ordered LaZnAl₀.₂₅In₀.₇₅ [Pm, No. 6] / DFT-r2SCAN / calculated band gap 0.00 eV
AlGa₂N₂P(100) slab [Imm2, No. 44], 8.5 Å slab / GAM / calculated band gap 1.69 eV